Simulation summary

CsYS$_2$ (P6$_3$/mmc) by HSE06 -> calculated smallest valence-to-conduction band gap at the same k-point 3.820 eV